Calculated properties

Compound; Symmetry; Case; Functional; Remark; Result
underdense amorphous InGaZnO₄ of density 5.24 g/cm³; -; "In atom (with a share of the trapped electrons; neighbours O at 2.05, 2.10, 2.15 and 2.22 Å; nearest metal In at 2.81 Å; 5.82 Å from the defect) at an O vacancy holding one H (charge -1; as H on metal; the missing O was bonded to 2 Ga and 1 Zn; nearest metals Ga at 1.8 Å, Zn at 2.0 Å, Ga at 2.8 Å, Zn at 3.1 Å and Zn at 3.6 Å)"; HSE06 ΔSCF on r²SCAN geometries; "not checked against measurements; a learned potential made the glass; it may ionize in a larger cell; metals trap two of the electrons, and in HSE06 such forms are almost never as stable as charge +1; without the cell's charged background, about 0.2 eV higher per unit of positive charge"; indium 3d core-level binding energy minus its mean value in the film without defects -0.80 eV
gaseous IrF5; -; -; ωB97X-D3(BJ); a ground state's spin is unsure; magnitude of the dipole moment 1.39 D
amorphous Ga₂O₃; -; "O atom (bonded to 3 Ga; 3.99 Å from the defect) at an O vacancy (charge 0; the missing O was bonded to 3 Ga; nearest metals Ga at 1.6 Å, Ga at 1.6 Å, Ga at 1.9 Å, Ga at 3.4 Å and Ga at 3.5 Å)"; DFT (r2SCAN); "such values missed their lab check; a learned potential made the glass; the sign means little, as η is near 1"; "¹⁷O quadrupolar coupling constant C_Q 2.72 MHz; electric field gradient asymmetry parameter 0.94"
amorphous In-Ga-Zn oxide (In:Ga:Zn = 3:1:2); -; Zn atom (bonded to 4 O at 1.91 to 2.00 Å) (the higher in coupling of 2 such), defect-free, quenched sample 1; r²SCAN with semicore states; "such values missed their lab check; a learned potential made the glass"; ⁶⁷Zn quadrupolar coupling constant C_Q 20.8 MHz
amorphous indium-gallium oxide (1:1 In:Ga); -; "In atom (bonded to 6 O; 3.39 Å from the defect) at interstitial H (charge -1; as a hydroxyl; nearest metals Ga at 2.4 Å, In at 2.6 Å, Ga at 2.9 Å, Ga at 3.0 Å and Ga at 3.1 Å)"; DFT (r2SCAN); "such values missed their lab check, which had only other elements; a learned potential made the glass; metals trap two of the electrons, and in HSE06 such forms are almost never as stable as charge +1; includes a lasting rearrangement of the glass"; "¹¹⁵In quadrupolar coupling constant C_Q -186 MHz; electric field gradient asymmetry parameter 0.47"
atomic N adsorbed on bare bixbyite In2O3(111); -; adsorbate surface density 0.56 × 10¹⁸ m⁻²; r²SCAN+rVV10; "the gap nearly closes, so it's sensitive to the cell and method; a bond of the surface opens"; "shortest N(adsorbate)-In(surface) bond length 2.44 Å; shortest N(adsorbate)-O(surface) bond length 1.25 Å"
Si₃₀C₁₀O₅₅H₃₀ supercell representing OSG (SiCOH) with 1 terminal methyl per 3 Si; -; one Xe atom; PBE0-D3(BJ) on r²SCAN+rVV10 geometries; "not checked against measurements; the glass is a bond-switching model; in some cells the top is approximate, as no saddle converged"; "energy barrier for permeation from the gas phase to the highest saddle point on the most favourable path through the glass, median across 5 simulation cells 0.87 eV; median Ea for diffusion (highest transition state on the easiest route through the glass vs. the most stable site, n = 5 cells) 1.32 eV"
amorphous HfO2 with 6.7 OH per nm²; -; "reaction [C4H9S]* + HfCp2Cl2 → Cl* + [C4H9S]Hf(C5H5)2Cl (HfCp2Cl2 = dichlorobis(cyclopentadienyl)hafnium) at a full inhibitor layer of butanethiol (bound by BuSH + OH* → C4H9S* + H2O; 3.3 per nm²), less one molecule per cell,, 1.19 nm² cell, gas at 10 Pa"; transition-state theory on rev-vdW-DF2//r²SCAN+rVV10; "not checked against measurements; from a constrained structure, not a true saddle; one patch of a glass that a learned potential made; the constraint may raise the top; the products lie above the transition state; with estimated vibrations"; common logarithm of the forward reaction rate coefficient (per second, from the adsorbed state) at 250 °C 3.6
the aqueous equilibrium [Bi(H2O)8]³⁺ + C6H4N3⁻ ⇌ [Bi(C6H5N3)(OH)(H2O)6]²⁺ + H2O; -; ligand, in any protonation state: benzotriazole; r²SCAN-D4/SMD//B3LYP-D4 with 12 explicit outer waters; "the same calculation in ωB97M-V/SMD missed its lab check; the method's mean absolute error on like measurements is 1.9 log units"; log10 of the complex formation constant at 25 °C 4.5
penetration of atomic nitrogen into the aluminum-terminated (100) surface of RuAl; -; 1.4 N atoms per nm², from the lowest-energy adsorption site to the lowest-energy subsurface site at depth ≤ 2.15 Å; rev-vdW-DF2; not checked against measurements; "overall energy barrier without zero-point correction 2.72 eV; ZPE(TS) − ZPE(IS) 0 eV; frequency prefactor evaluated at 300 °C 5.1e+12 s⁻¹"
p(2×2) asymmetric-dimer reconstruction of clean Si(100); -; "I atom (in I3Ti; bonded to Ti) of reacted TiI4 (split into I3Ti (on Si) and I (on Si)), adsorbed at a surface density of 0.85 × 10¹⁴ per cm²"; r²SCAN+rVV10; other products may be lower; "d_I-Ti 2.53 Å; height relative to the topmost heavy atom of the surface before adsorption 2.7 Å"
intermediate of the gas-phase ligand exchange TaCl5 + Al(N(CH3)2)3 → Ta(N(CH3)2)Cl4 + Al(N(CH3)2)2Cl; -; singlet spin state, old bonds retained alongside the new; r²SCAN-D4//ωB97X-D3(BJ); not checked against measurements; relative enthalpy at 298 K (vs. separated reactants) -136.9 kJ/mol
amorphous Si₃N₄ film surface with NH₂ and NH site densities of 4.3 and 4.3 nm⁻², respectively; -; reaction N-H* + RuCpEt(CO)2 → N-RuEt(CO)2* + CpH (RuCpEt(CO)2 = dicarbonyl(cyclopentadienyl)(ethyl)ruthenium), 1.16 nm² surface unit cell; r²SCAN+rVV10; "this method missed its lab check on barriers; a higher saddle may lie on the way; its edge-sharing tetrahedra may be unusually reactive; one patch of a glass that a learned potential made; the slab has a lower form"; "surface reaction barrier starting from the adsorbed state 1.68 eV; saddle-point energy relative to the isolated reactants 0.87 eV"
reaction Ta((CH3)3CN)(N(CH3)2)3* → Ta((CH3)3CN)(N(CH3)2)2* + N(CH3)2* on Al-terminated Al3Ta(110); -; -; rev-vdW-DF2; this method missed its lab check; "forward activation barrier from the adsorbed reactant 0.63 eV; transition-state energy referenced to the vapor-phase reactant -1.95 eV"
V_O near the a-Al₂O₃/a-InGa₃Zn₂O₈ interface; -; 1.1 Å into the amorphous InGa3Zn2O8 from interface 1, total charge +2, reaction: H in the O vacancy + H on a nearby anion → the vacancy + H2; hybrid DFT (HSE06); "one path at one site in one model; not checked against measurements"; barrier height for the reverse reaction 0.62 eV
Ru; P63/mmc; interstitial B, most stable site, B next to 6 Ru; DFT (r2SCAN); -; "B LVM energy (lowest of 3 modes, fixed host) 83 meV; intermediate ħω of the three localized B modes in a rigid host lattice 89 meV; highest of the three localised-mode energies of boron (frozen host) 89 meV"
SiO₂ on InGaZnO₄ (both amorphous); -; "O vacancy with added N (charge -1; 0.9 Å into the amorphous InGaZnO4 from the interface; nearest its centre are N at 0.0 Å, Si at 1.7 Å and Ga at 1.9 Å) in a stack"; PBEsol on HSE06 geometries; "atoms' shifts narrowly missed their lab check; one small model of the interface"; "change in initial-state Si 2p binding energy caused by the defect at one atom 1.7 Å from its centre -0.75 eV; change in initial-state Ga 2p binding energy caused by the defect at one atom 1.9 Å from its centre -0.51 eV; change in initial-state In 3d binding energy caused by the defect at one atom 2.1 Å from its centre -0.69 eV; mean initial-state O 1s core-level shift (CLS) in binding energy due to the defect for 2 atoms at 2.7 Å from its centre -0.36 eV; mean initial-state O 1s core-level shift (CLS) in binding energy due to the defect for 2 atoms at 2.8 Å from its centre -0.47 eV; change in initial-state Zn 2p binding energy caused by the defect at one atom 2.9 Å from its centre -0.26 eV"
Cl⁻ + GaBr₂ dissociation channel of isolated GaClBr₂⁻; -; -; ωB97M-V//ωB97X-D3(BJ); not checked against measurements; energy change on dissociation at 0 K 2.45 eV
Ga in place of one Rh atom 0.5 Å below the Si-terminated MnP-type RhSi(011) surface; -; axes b < a < c, Ga relaxes off the site; rev-vdW-DF2; -; "vertical position of Ga above the clean surface's outermost atoms 0.62 Å; displacement Δr of Ga from its nominal lattice site 1.26 Å; shortest Ga–Si distance 2.58 Å; shortest Ga–Rh distance 2.62 Å; Bader net atomic charge Q(Ga) 0.32 e; maximum host-atom displacement 0.21 Å"
surface step SiH₂OC(CH₃)(CHC(CH₃)(O))* → acac* + SiH₂* on the Co/Si-terminated CoSi(100) surface; -; acac: acetylacetonate; harmonic transition-state theory on rev-vdW-DF2; "this method missed its lab check on barriers; further bonds break past the saddle"; "log10 of the forward rate constant in s⁻¹ at 200 °C 1.3; log10 of the forward rate constant in s⁻¹ at 300 °C 3.4; log10 of the forward rate constant in s⁻¹ at 400 °C 4.9; log10(k_rev/s⁻¹) at 300 °C, per site at unit coverages 7.5"
polar orthorhombic HfO₂ containing Ce on 12.5% of the cation sites in a planar arrangement, adjacent cation planes normal to the a axis being filled in turn; -; polar–spacer layer exchange pathway, uniform ferroelectric switching in a Hf₂₈Ce₄O₆₄ supercell at zero stress; DFT (LDA); "the same calculation in r2SCAN+rVV10 missed its lab check; another path to the same state is lower; real films switch at far lower fields"; "homogeneous-switching coercive field from the path's steepest slope, forward 19.8 MV/cm; ideal coercive field from the steepest point of the switching energy profile, backward 19.8 MV/cm"
the gas-phase abstraction MoCl5 + SiH3 → MoCl4 + SiH3Cl; -; -; ωB97X-D3(BJ); -; "Hirshfeld atomic charge of molybdenum in product 1 0.61 e; Si-Cl distance (new bond, second product) 2.05 Å; Mayer bond order of the second product's new silicon–chlorine bond 1.13; Si Hirshfeld charge (product 2) 0.34 e"
amorphous oxide with a metal composition of In:Ga:Zn = 1:3:6; -; "In atom (bonded to 5 O; to 6 O without the defect; 2.12 Å from the defect) at an O vacancy (charge +2; the missing O was bonded to 1 In and 2 Zn; nearest metals In at 2.1 Å, Zn at 2.3 Å, Zn at 3.0 Å, Ga at 3.3 Å and Zn at 3.4 Å)"; HSE06 on r²SCAN geometries; "such values missed their lab check, which had only other elements; a learned potential made the glass"; ¹¹⁵In quadrupolar coupling constant C_Q -380 MHz
HfZrO4; Pc; Cu on Hf's site, polar orthorhombic phase, Hf and Zr in alternate (001) planes, charge +2, spin 3/2, about C1 symmetry, nucleus: Hf with 7 O at 2.04 to 2.21 Å, 3.64 Å from the atom with the most spin; hybrid DFT (HSE06); "hardly checked against measurements for such a metal; a lower, rearranged state exists; the isotropic part lacks core polarization"; "¹⁷⁷Hf A-tensor eigenvalue of smallest magnitude -8.75 MHz; hafnium-177 hyperfine interaction tensor eigenvalue with the middle absolute value -9.24 MHz; ¹⁷⁷Hf HFC principal value Aii (greatest in magnitude) -9.43 MHz"
multilayer WSe₂ (N = 4) in the AbA–CaC–AbA–BaB stacking arrangement; -; atomic planes listed from the bottom, A/B/C for anions and a/b/c for cations; rev-vdW-DF2; not checked against measurements; "Δz between the facing atomic planes of layers 1 and 2 (bottom layer = 1) 3.185 Å; Δz between the facing atomic planes of layers 2 and 3 (bottom layer = 1) 3.185 Å; Δz between the facing atomic planes of layers 3 and 4 (bottom layer = 1) 3.175 Å"
amorphous oxide with a metal composition of In:Ga:Zn = 1:1:2; -; "In atom (bonded to 6 O; 2.53 Å from the defect) at an O vacancy (charge +2; the missing O was bonded to 2 In and 2 Zn; nearest metals In at 2.0 Å, Zn at 2.4 Å, In at 2.5 Å, Zn at 3.2 Å and Zn at 3.3 Å)"; DFT (r2SCAN); "not checked against measurements; a learned potential made the glass; includes a lasting rearrangement of the glass; without the cell's charged background, about 0.2 eV higher per unit of positive charge; with the core hole its sign may differ"; "In 1s XPS binding energy shift (initial-state approximation) referenced to the mean of all In sites in the defect-free film -0.16 eV; change in the atom's initial-state In 1s binding energy on introducing the defect -0.18 eV"
bimolecular gas-phase addition step NH₃ + RuO₄ → RuO₂(NH₂O)(OH); -; -; PW6B95-D3(BJ)//ωB97X-D3(BJ); not checked against measurements; reaction enthalpy ΔHr (298 K) -42.8 kJ/mol
clean (110)-oriented InP surface; -; "surface P atom (bonded to 3 In, and to F of the adsorbate; 0.4 Å below the adsorbate-free surface's top heavy atom) beside reacted F2 (split into F (on P) and F (on In)), adsorbed at a surface density of 0.68 × 10¹⁴ per cm²"; r²SCAN on r²SCAN+rVV10 geometries; other products may be lower; "Q_Bader of P (ground state) 0.20 e; QTAIM charge of P in the presence of the core hole, including the hole's charge 0.14 e"
hydroxylated anatase TiO2(001), with 4.7 terminal OH per nm²; -; "surface O atom (bonded to Ti, and to In of the adsorbate; accepting an H bond from O; 0.1 Å below the adsorbate-free surface's top heavy atom) beside the adsorbed product of the step O-H* + InMe3 → O-InMe2* + CH4, coverage 0.78 per nm²"; HSE06 ΔSCF on r²SCAN+rVV10 geometries; "its lab check passed, but had no case like this; the real surface's full reconstruction is left out; the product may have lower forms"; "binding energy Eb of the oxygen 1s level with respect to the vacuum level of the surface without adsorbates (calibrated to one measured line) 535.39 eV; O 1s binding energy shift relative to the substrate peak -0.37 eV"
Si2Cl6 adsorbed on Si-terminated HfSi(210) (axes b < c < a); -; -; optB88-vdW//rev-vdW-DF2; "the same calculation in rev-vdW-DF2 missed its lab check on binding energies; a pose with a barely broken bond is lower; some starts fell apart, so it may be short-lived"; "harmonic ΔG_ads at 200 °C, 10 Pa -0.32 eV; harmonic ΔG_ads at 300 °C, 10 Pa -0.05 eV; harmonic ΔG_ads at 400 °C, 10 Pa 0.22 eV"
ordered Ga₀.₁₂₅Al₀.₈₇₅N; Cm; B_{N} center, at the 4b lattice site of an ordered alloy, surrounded by 3 aluminum and 1 gallium atoms averaging 1.90 Å from the site; r²SCAN with HSE06 band edges; -; "zero-phonon line (ZPL) for hole capture at q = -1 2.85 eV; Franck-Condon shift dFC for capture of a hole by a center of charge -1 0.68 eV; average phonon energy ⟨ħω⟩ for hole trapping at a defect of charge -1 72 meV; lower limit on the Huang–Rhys factor for hole capture by a center of charge -1 9.5; classical barrier height Eb for nonradiative h⁺ capture at q = -1 1.73 eV; free-to-bound emission linewidth at 300 K (hole capture in charge state -1) 0.55 eV"
electron-impact fragmentation of BF(NH₂) gas into the positive ion BF⁺ and the negative ion NH₂⁻; -; -; B2GP-PLYP-D3(BJ)//ωB97X-D3(BJ); not checked against measurements; thermochemical reaction threshold ΔE(0 K) 13.67 eV